First-principles data

We ran r²SCAN+rVV10 on a shorted capacitor of wurtzite Al0.75Sc0.25N (0001) between W(110) electrodes (8 cation planes thick, ordered alloy with zigzag chains of the rarer cation, bcc W strained to fit the film, abrupt single-domain model, at the interface that the polarization points away from) (remark: not checked against measurements; the electrode is strained by up to 6.7%) and found that its interlayer spacing between the last cation layer of the film and the first electrode layer is 2.61 Å, its Δz_buckling (first electrode layer) is 0.51 Å, its areal Bader charge density of the nearer half of the electrode is 3.64 e/nm², its mean Bader charge q_Bader of the film's outermost N is -2.04 e and its max. height of film N above the film's terminating cation layer is 0.78 Å.

We ran PBEsol + Landauer transport on Cl at the Σ3 (112)[11̄0] twin (coherent, symmetric tilt) in bcc Mo (substitutional at Mo site, 8.22 solute atoms/nm²) (remark: the same calculation in r2SCAN missed its lab check on pure metals' clean boundaries; the solute changed the boundary's structure) and found that its excess specific resistance relative to the clean boundary is 0.364 fΩ m², its AR is 1.01 fΩ m², its mean electron reflectance is 55.5 % and its area-normalized Landauer conductance is 0.5514 ×10¹⁵ S/m².

We ran r²SCAN+rVV10 on (CH)_Te in free-standing monolayer 2H-MoTe₂ (remark: a carrier spreads over the cell; not checked against measurements) and found that its formation energy when neutral (from graphite, H2 gas and solid Te) is 1.89 eV.

We ran PBE0-D3(BJ)//ωB97X-D3(BJ) on LuBr(g) + e⁻ → Lu(g) + Br⁻(g) (remark: not checked against measurements; includes a large, rough spin-orbit shift; an atom's spin-orbit lowering may be too small) and found that its E_th (thermochemical, 0 K) is 1.57 eV.

When the surface reaction AlHF* → AlH* + F* on the Al-terminated γ-TiAl(110) surface is calculated with rev-vdW-DF2, the Al-F bond length in the transition state (breaking bond) is 3.35 Å, the transition-state imaginary-mode wavenumber with immobile slab atoms, sign dropped is 103 cm^-1, the net charge on the adsorbate at the saddle point (Bader partitioning) is -1.12 e and the ZPE correction to the forward barrier is -0.03 eV.

We ran scalar-relativistic PBE0 on an isolated neutral Cs–Os atom pair (zero of energy at infinitely separated atoms, lowest electronic state obtained) (remark: not checked against measurements) and found that its interaction energy ΔE_int at 0.4 Å is 8788.8 eV, its interaction energy ΔE_int at 0.45 Å is 6105.6 eV, its interaction energy ΔE_int at 0.5 Å is 4395.8 eV, its interaction energy ΔE_int at 0.6 Å is 2440.8 eV, its interaction energy ΔE_int at 0.7 Å is 1408.7 eV and its interaction energy ΔE_int at 0.8 Å is 839.4 eV.

We ran HSE06 on r²SCAN geometries on an O atom (bonded to 4 In; 2.83 Å from the defect) at an O vacancy (charge 0; the missing O was bonded to 3 In; nearest metals In at 1.7 Å, In at 2.0 Å, In at 2.6 Å, Zn at 3.3 Å and In at 3.6 Å) in amorphous 3:1:1 indium-gallium-zinc oxide (remark: such values missed their lab check; a learned potential made the glass) and found that its ¹⁷O quadrupolar coupling constant C_Q is 3.82 MHz.

We ran rev-vdW-DF2//r²SCAN+rVV10 on Hf(OtBu)4 adsorbed on β-Si3N4(0001) with 6.0 NH2 and 6.0 NH per nm² (coverage 0.67 per nm², intact) (remark: not checked against measurements) and found that its adsorption energy (negative if bound) is -0.78 eV.

When N/C54-TiSi₂(111) adlayer system with atomic N on the Si termination (lateral cell area: 1.36 nm²) is calculated with RPBE//rev-vdW-DF2 (remark: not checked against measurements; the surface itself rearranges), the integral formation energy per adsorbate at 17.6 nm⁻², referred to gaseous N₂ is -0.70 eV and the integral formation energy per adsorbate at 20.6 nm⁻², referred to gaseous N₂ is -0.67 eV.

We ran r2SCAN meta-GGA on substitutional F on the O site in amorphous In-Ga-O (In:Ga = 3:1) (O site with Ga–O = 1.91 Å and In–O = 2.20, 2.21, 2.33 Å before defect formation, E_F = E_CBM, chemical potentials from ½F₂ and ½O₂) (remark: a learned potential made the glass; not checked against measurements; one site in one model; in a larger cell the conduction band may take its electrons) and found that its formation energy in charge state -1 is 0.93 eV.

When the Σ = 33 (441) symmetric tilt boundary about the [11̄0] axis in fcc Rh is calculated with DFT (PBEsol) (remark: the same calculation in r2SCAN missed its lab check; a lower structure may exist; may depend on the cell's size), the grain boundary energy is 1.522 J/m^2.

We ran optB88-vdW//r²SCAN+rVV10 on the reaction RuCpEt(CO)2 → Ru(C5H5)Et(CO)* + CO (RuCpEt(CO)2 = dicarbonyl(cyclopentadienyl)(ethyl)ruthenium) at a full inhibitor layer of (dimethylamino)trimethylsilane (bound by SiMe3(NMe2) + H* → SiC3H9* + C2H7N; 2.8 per nm²), less one molecule per cell, on amorphous SiO₂ surface bearing 4.1 OH groups per nm² (slab cell with a surface area of 1.45 nm²) (remark: not checked against measurements; one patch of a glass that a learned potential made; the slab has a lower form) and found that its transition-state energy relative to the separated reactants is 1.38 eV, its ΔE‡ (from the adsorbed state) is 2.33 eV, its inhibitor-induced shift in transition-state energy (inhibited minus uninhibited surface, each at its best site) is 0.36 eV, its reaction energy from the separated reactants to the adsorbed products is 1.17 eV and its reaction energy between isolated reactants and isolated products is 1.45 eV.

We ran r2SCAN meta-GGA on an In atom (with a share of the trapped electrons; neighbours O at 2.13, 2.13 and 2.26 Å; nearest metal In at 2.81 Å; 1.49 Å from the defect) at an O vacancy (charge 0; the missing O was bonded to 3 In; nearest metals In at 1.5 Å, In at 2.1 Å, In at 2.5 Å, Zn at 2.8 Å and Zn at 3.3 Å) in amorphous In-Ga-Zn oxide (In:Ga:Zn = 4:2:3) (remark: a learned potential made the glass) and found that its defect-induced increase in the s-electron population of the atom's sphere is 0.18.

We ran HSE06 hybrid DFT on ZrO₂ with the monoclinic P21/c structure and 3.12% cationic substitution by Ce (fully relaxed, single Zr₃₁CeO₆₄ SQS) (remark: not checked against measurements) and found that its calculated bandgap (counting any defect levels) is 4.2 eV.

We ran B2GP-PLYP-D3(BJ)//ωB97X-D3(BJ) on the gas-phase dissociative ionization e⁻ + LaCp3 → LaCp2⁺ + Cp + 2 e⁻ (remark: not checked against measurements) and found that its E_th (thermochemical, 0 K) is 9.02 eV.

When an isolated neutral Zr–Hg atom pair (lowest-energy spin-unrestricted solution found) is calculated with scalar-relativistic r²SCAN, the ⟨S²⟩(R = 0.8 Å) is 2.01, the ⟨S²⟩(R = 0.9 Å) is 2.01, the ⟨S²⟩(R = 1 Å) is 6.02, the ⟨S²⟩(R = 1.1 Å) is 6.02, the ⟨S²⟩(R = 1.2 Å) is 6.01 and the ⟨S²⟩(R = 1.3 Å) is 6.01.

When the reaction Si-Si + HCl → Si-Cl + H-Si of one molecule with one Si-Si bond in hydrogenated amorphous silicon carbide (SiC:H) with 42% H (modelled as Si40C44H60) (at one 2.4 Å bond picked as typical, with the attacked Si bonded to 1 H, 1 C and 2 Si, and the leaving Si to 3 C and 1 Si at angles of 89°, 111° and 119° to the bond) is calculated with r²SCAN on r²SCAN+rVV10 geometries (remark: not checked against measurements; the glass is a bond-switching model), the E(pre-reaction complex) − E(empty glass) − E(free molecule) is 0.13 eV.

When solid Cu(C8H14NO)2 (C8H14NO has SMILES CC([O-])=CC(C)=NC(C)C) (C2/c phase, molecular solid, 2 formula units in each primitive cell) is calculated with rev-vdW-DF2, the ⟨Cu–O⟩ is 1.956 Å, the ⟨Cu–N⟩ is 1.965 Å, the minimum intermolecular C–H distance is 2.62 Å, the minimum intermolecular O–H distance is 2.42 Å and the shortest intermolecular d(H···H) is 2.27 Å.

We ran HSE06 hybrid DFT on a substitutional Pt dopant in diamond cubic Si (Fd3̄m, #227) (charge +1, spin 1/2, about C3v symmetry, nucleus: Si with 4 Si at 2.36 Å, 9.81 Å from the atom with the most spin, mean of 3 alike) (remark: rough, as it's sensitive to the k-mesh; the isotropic part lacks core polarization) and found that its ²⁹Si isotropic hf coupling (A_xx + A_yy + A_zz)/3 is -2.83 MHz and its axial component b of the ²⁹Si hyperfine tensor (A∥ = a + 2b) is -1.13 MHz.

When gaseous Sc(MeCp)⁻ (doublet, anion of: (methylcyclopentadienyl)scandium) is calculated with ωB97X-D3(BJ), the q_Hirshfeld(Sc) is -0.51 e, the Hirshfeld (stockholder) charge of the MeCp moiety is -0.49 e, the Hirshfeld spin population on the Sc atom is 0.86 and the Hirshfeld-partitioned spin population of the methylcyclopentadienide ligand is 0.14.

When the F⁻ + GaFBr⁺ ion-pair channel of gas-phase GaF₂Br under electron impact is calculated with B2GP-PLYP-D3(BJ)//ωB97X-D3(BJ) (remark: not checked against measurements), the E_th (thermochemical, 0 K) is 10.16 eV.

We ran transition-state theory on rev-vdW-DF2//r²SCAN+rVV10 on the reaction MoO2Cl2 → MoO2Cl* + Cl* on bare tetragonal W2N(001), of the β-Mo2N type (surface cell area 1.46 nm², p = 10 Pa) (remark: this method missed its lab check on sticking probabilities; a lower path may exist; its electronic state is in doubt; the slab has a lower form) and found that its Arrhenius activation energy of the reaction from the adsorbed state at 250 °C is 0.46 eV, its lg(k/s⁻¹) for the reaction starting from the adsorbed state, 250 °C is 8.6 and its log10(r_fwd / s⁻¹) per site at 250 °C, reverse reaction neglected is 4.2.

We ran DFT (PBEsol) on Ce-substituted Pca2₁ HfO₂, 12.5% of cation sites (film orientation (001), biaxial strain 0%, alloy model: one Hf₂₈Ce₄O₆₄ SQS, domain state: single, tensor axes: 1 = long axis, 3 = P direction from the fluorite reference) (remark: not checked against measurements) and found that its elastic stiffness C44 is 84 GPa, its elastic stiffness C55 is 80 GPa and its elastic stiffness C66 is 116 GPa.

We ran ωB97M-V/C-PCM//B3LYP-D4 on the aqueous reaction HF + [BF2(OH)(OSiH3)]⁻ → [BF3(OH)]⁻ + SiH3(OH) (undissociated solutes at 1 mol L⁻¹ in pure water, no explicit solvent molecules) (remark: ωB97M-V favors borates' fluorination far too much, to judge by measurements; continuum solvation is poor at so high a charge) and found that its ΔG at 25 °C is -43.8 kJ/mol.

We ran r²SCAN+rVV10 on trifluoroacetylacetone (enol) adsorbed on TiN(111), with a full layer of NH in the places of the next N (coverage 1.08 × 10¹⁴ cm⁻², molecular state) (remark: an idealized termination) and found that its net Bader charge of the adsorbate is -0.21 e and its adsorbate-induced work function change is 0.70 eV.

We ran DD-PBE0 on HSE06 geometries on a substitutional Cu impurity at the Zn site in zincite (OZn) (charge +1, spin 1, about C1 symmetry, nucleus: Cu with 4 O at 1.88 to 1.91 Å, part of the defect and with the most spin) (remark: transition-metal guests' couplings missed their lab check; much of the isotropic part may be the PAW potential's error; the orbital term is left out, and may be large) and found that its isotropic ⁶³Cu HFCC is -275 MHz.

When a substitutional P impurity at the Ga site in α-Ga₂O₃ (N_defect = 1e20 cm^-3, charge state +2, free-carrier scattering omitted) is calculated with PBEsol (partly with r²SCAN force constants) + T-matrix and Boltzmann transport (remark: the same calculation in r2SCAN missed its lab check on dopants that give free carriers; the defect's scattering is probably a little low), the ⟨τ_ph-def⁻¹⟩ at 1.5 THz (IFC perturbation only) is 0.71 ns⁻¹, the ⟨τ_ph-def⁻¹⟩ at 2 THz (IFC perturbation only) is 3.1 ns⁻¹, the ⟨τ_ph-def⁻¹⟩ at 3 THz (IFC perturbation only) is 53 ns⁻¹, the ⟨τ_ph-def⁻¹⟩ at 4 THz (IFC perturbation only) is 71 ns⁻¹, the ⟨τ_ph-def⁻¹⟩ at 6 THz (IFC perturbation only) is 74 ns⁻¹ and the ⟨τ_ph-def⁻¹⟩ at 8 THz (IFC perturbation only) is 100 ns⁻¹.

When an O vacancy in amorphous Ga-Zn oxide (Ga:Zn = 2:1) (168-atom sample no. 3) is calculated with r²SCAN + transition-state theory (remark: a learned potential made the glass; not checked against measurements), the log10 diffusion coefficient (cm²/s) of the defect with charge +2 at T = 100 °C is -24.4, the log10 diffusion coefficient (cm²/s) of the defect with charge +2 at T = 200 °C is -19.4, the log10 diffusion coefficient (cm²/s) of the defect with charge +2 at T = 300 °C is -16.1 and the log10 diffusion coefficient (cm²/s) of the defect with charge +2 at T = 400 °C is -13.8.

We ran LAK on r²SCAN geometries on a Ga atom (bonded to 5 O; 3.64 Å from the defect) at an O vacancy (charge 0; the missing O was bonded to 3 Ga; nearest metals Ga at 1.4 Å, Ga at 1.6 Å, Ga at 3.3 Å, Zn at 3.3 Å and Zn at 3.3 Å) in amorphous 1:3:2 indium-gallium-zinc oxide (remark: such values missed their lab check; a learned potential made the glass) and found that its C_Q (e²qQ/h) of ⁷¹Ga is -17.8 MHz.

When the gas-phase reaction WHF5 → WF4 + HF is calculated with CCSD(T)//PBE0-D3(BJ) (remark: not checked against measurements), the H_TS − H_reactants at 298 K, single step is 138.5 kJ/mol.

We ran rev-vdW-DF2 on the reaction Ru(tmm)* → Ru* + tmm* on Ru(10-15) (tmm: trimethylenemethane) (remark: the saddle is mainly another motion than the bond's breaking) and found that its Ru-C bond length in the transition state (breaking bond) is 2.81 Å, its transition-state imaginary-mode wavenumber with immobile slab atoms, sign dropped is 107 cm^-1, its net charge on the adsorbate at the saddle point (Bader partitioning) is -0.48 e and its ZPE correction to the forward barrier is -0.01 eV.

We ran ωB97M-V//ωB97X-D3(BJ) on the gas-phase reaction RuCp2 + SiH(NH2)3 → RuHCp + Si(NH2)3(cyclo[CHCHCHCHCH]) (second reactant: a molecular model of a hydride on nitride; surface modeled: silicon nitride) (remark: another of the model's groups binds in the highest saddle, which may lie too low) and found that its Eckart tunneling coefficient of the highest-lying transition state at 100 °C is 1, its Eckart tunneling coefficient of the highest-lying transition state at 200 °C is 1, its Eckart tunneling coefficient of the highest-lying transition state at 300 °C is 1 and its Eckart tunneling coefficient of the highest-lying transition state at 400 °C is 1.